First-principles data

* In2BP2As in I-4m2, No. 119: PBE (remark: doubtful: it includes the strain energy of another functional's geometry) formation energy 0.1 eV per atom
* Co2RuNi2Si10 in Imm2, No. 44: optB88-vdW (remark: doubtful: it includes the strain energy of another functional's geometry) formation energy -0.3 eV per atom